Simulation summary

NaBPO4F (space group Cc, monoclinic)
functional: r²SCAN
magnetic moment: 0.00 μB per atom

perovskite YbCoO3
functional: r2SCAN+U
remark: the magnetic order is undecided
magnetic moment: 0.20 μB per atom

Sc2Fe3Co (space group R-3m, rhombohedral)
functional: GGA-PBE
magnetic moment: 1.01 μB per atom

KPtAs (space group P213)
functional: r²SCAN
magnetic moment: 0.00 μB per atom

BiSbTeSe2 (space group R-3m)
functional: r2SCAN+D4
magnetic moment: 0.00 μB per atom

Bi3O2Cl2F3 (space group P-1, triclinic)
functional: r2SCAN+rVV10
magnetic moment: 0.00 μB per atom

InAlF4 (space group Ama2)
functional: GGA-PBE
magnetic moment: 0.00 μB per atom

GdTe2O5Cl (space group Cmcm, orthorhombic)
functional: r2SCAN+rVV10
magnetic moment: 0.78 μB per atom

BaLaCuTe3 (space group Cmcm, orthorhombic)
functional: r2SCAN+rVV10
magnetic moment: 0.00 μB per atom

Mn5O8 (space group C2/m, monoclinic)
functional: r²SCAN
magnetic moment: 0.00 μB per atom

Sr2NiPoO6 (space group C2/m)
functional: r2SCAN+U
magnetic moment: 0.00 μB per atom

TlZnF3 (space group Pm-3m, cubic)
functional: HSE06
magnetic moment: 0.00 μB per atom